Simulation summary

formula  case  theory  remark  spin-up channel area-specific resistance [fΩ m²]  spin-down areal resistance [fΩ m²]
manganese impurity at the Σ5 (210)[001] symmetric tilt boundary in fcc copper  substitutional solute on the Cu site, 3.5 atoms nm⁻²  LDA + Landauer transport  the same calculation in r2SCAN missed its lab check on pure metals' clean boundaries; what a magnetic solute adds depends strongly on the functional; may not be converged  0.351  0.854